| Formula | Space group | Method | Remark | Energy relative to the ordered P-3m1 structure [meV/atom] |
|---|---|---|---|---|
| orthorhombic LiScTe2 | Pnnm, No. 58 | DFT (PBEsol) | - | 34.91 |
| rhombohedral ordered Al0.5Ga0.5N | R-3m, No. 166 | DFT (LDA) | doubtful: it includes the strain energy of another functional's geometry | 7.271 |